{"formula": "amorphous HfO2 on amorphous In3GaZn2O8", "case": "O atom (bonded to 1 Zn at 1.99 Å and 3 In at 2.10 to 2.27 Å; 0.2 Å from the defect's centre; 4.1 Å into the amorphous In3GaZn2O8 from the interface) at an O vacancy (charge +2; 4.0 Å into the amorphous In3GaZn2O8 from the interface) in a stack", "xc": "HSE06", "remark": "one small model of the interface; atoms move off their sites; the defect has rebonded away from its first site", "IAO-derived net atomic charge q(O) in the ground state [e]": -0.94}
{"formula": "wurtzite aluminium nitride", "case": "vacancy–magnesium complex (V_Al–Mg_Al), spin magnetic moments of 2 and 1 μB in charge states +2 and +1, respectively, metastable in charge state +1", "xc": "HSE06 + one-dimensional multiphonon theory", "remark": "the same atoms are lower as another defect; one charge is never the lowest (negative U); from an extrapolated curve; such values missed their lab check badly, and real capture can be far faster", "σp(T = 300 K) for direct multiphonon capture of a hole at a defect of charge +1 [cm²]": 7.7e-18, "σp(T = 150 K) for direct multiphonon capture of a hole at a defect of charge +1 [cm²]": 1e-18, "σp(T = 450 K) for direct multiphonon capture of a hole at a defect of charge +1 [cm²]": 1.8e-17, "nonradiative hole capture coefficient at 300 K, direct multiphonon emission, for a centre initially in charge state +1 [cm³/s]": 7.1e-11, "local Arrhenius activation energy of the cross-section for capturing a hole at charge +1, near 300 K [eV]": 0.06}